Computed values

| Compound | Space group | Method | Excess enthalpy over a mechanical mixture of P-43m Zr4Au4AlGa3 and P-43m Zr4Cu4AlGa3 [meV per atom] |
|---|---|---|---|
| rhombohedral AlAu3CuGa3Zr4 | R3m | r2SCAN+SOC | 9.705 |